Calculations on Cs2RhF5 [P4/mmm] with PBEsol+DMFT yield a maximum PM-phase persistent d-shell moment of 0.038 μ_B and a maximum instantaneous local moment of a d shell of 0.789 μ_B.
Calculations on orthorhombic Cr₂VTiN₄ [Pmm2] (at 1.5 GPa) with PBEsol+DMFT yield a maximum PM-phase persistent d-shell moment of 2.330 μ_B and a maximum instantaneous local moment of a d shell of 2.702 μ_B.
Calculations on monoclinic NiFe₃ [P2/m] with PBEsol+DMFT yield a maximum PM-phase persistent d-shell moment of 1.893 μ_B and a maximum instantaneous local moment of a d shell of 2.402 μ_B.
Calculations on trigonal Mo₃VS₇Te [P3m1] (in the unit cell of TaMo₃S₇Te) with PBEsol+DMFT yield a maximum PM-phase persistent d-shell moment of 0.535 μ_B, a maximum instantaneous local moment of a d shell of 1.836 μ_B and a mass enhancement m*/m of 1.484.